- WMoGe2Si2(110) surface (C2/m, #12), 12.0 Å thick film: DFT-PBEsol electron work function 5.0 eV
- marcasite iron ditelluride(110) surface, 11.9 Å thick film: RPBE (remark: doubtful) electron work function 4.6 eV
- PdNiGe2 (Pmn21), (010) surface, 11.2 Å film: DFT-PBE electron work function 4.5 eV
- NiFe, slab model of the (101) surface, approximately 8 Å thick, with Mn on the outermost Fe sites: DFT-PBE electron work function 4.6 eV
- tungsten digermanide(110) surface (I4/mmm, #139), 4.7 Å thick film: RPBE electron work function 4.3 eV
- CsCl-type ruthenium monosilicide(110) surface, 12.3 Å thick film: optB88-vdW electron work function 5.3 eV
- MoTe2, Sb substituting for Te in a sheet, 7.14% Sb: PW91 (remark: doubtful) electron work function 5.0 eV
- MgHg2(001) surface (C2/m, #12), 20.3 Å thick film: DFT-PBEsol (remark: doubtful: the cells may differ in a second way, such as a distortion that only some of them made, so their differences needn't come from the stated change) electron work function 4.1 eV
- AgAl(11-20) surface (P-6m2, #187), 7.3 Å thick film: DFT-PBEsol electron work function 4.3 eV
- titanium monosilicide(100) surface (Cmmm, #65), 7.3 Å thick film: DFT-PBE electron work function 3.9 eV
- ordered Ta0.25Nb0.75Ru, slab model of the (010) surface, ~12 Å thick, indexed on the ordered crystal's axes, outermost Nb replaced by V: DFT-r2SCAN electron work function 4.7 eV
- InGaN2 (R-3m), (11-20) surface, 9.4 Å film: DFT-r2SCAN electron work function 4.8 eV